First-principles data

37.6Al2O3-33.3Ta2O5-29.1HfO2 glass (mol%) was studied in r2SCAN+rVV10 (remark: a learned potential made the glass), where its phonon heat capacity C_v(500 K) in the harmonic approximation equals 0.442 J/g·K and its phonon heat capacity C_v(600 K) in the harmonic approximation equals 0.461 J/g·K. Within r2SCAN+rVV10, amorphous Ga60Sn40 oxide (remark: a learned potential made the glass) is found to have a phonon heat capacity C_v(100 K) in the harmonic approximation of 0.176 J/g·K, a phonon heat capacity C_v(150 K) in the harmonic approximation of 0.266 J/g·K, a phonon heat capacity C_v(200 K) in the harmonic approximation of 0.336 J/g·K, a phonon heat capacity C_v(250 K) in the harmonic approximation of 0.390 J/g·K, a phonon heat capacity C_v(300 K) in the harmonic approximation of 0.430 J/g·K and a phonon heat capacity C_v(400 K) in the harmonic approximation of 0.482 J/g·K. Within r2SCAN+rVV10, B57C25N18 glass (mass density 1.877 g cm⁻³) (remark: a learned potential made the glass) is found to have a phonon heat capacity C_v(100 K) in the harmonic approximation of 0.207 J/g·K, a phonon heat capacity C_v(150 K) in the harmonic approximation of 0.400 J/g·K, a phonon heat capacity C_v(200 K) in the harmonic approximation of 0.604 J/g·K, a phonon heat capacity C_v(250 K) in the harmonic approximation of 0.799 J/g·K, a phonon heat capacity C_v(300 K) in the harmonic approximation of 0.977 J/g·K and a phonon heat capacity C_v(400 K) in the harmonic approximation of 1.27 J/g·K. Ge36Te35Se29 glass was studied in r2SCAN+rVV10 (remark: a learned potential made the glass), where its phonon heat capacity C_v(500 K) in the harmonic approximation equals 0.262 J/g·K and its phonon heat capacity C_v(600 K) in the harmonic approximation equals 0.263 J/g·K.